Computed values

transition state of the first step of aqueous silicon–nitrogen bond cleavage by H₃PO₄ in the silicon nitride model compound Si(NH₂)₃–N(SiH₃)₂, 3 further explicit waters, etchant at 1 mol/L, associative path; at this point: Si-O forms by B3LYP-D4/C-PCM → internuclear distance of the scissile Si–N bond to the leaving group 1.720 angstrom, imaginary frequency (absolute value) 40 cm-1, Si-O distance (forming bond) 2.715 angstrom, angle of the bond being formed to the leaving-group bond 85 deg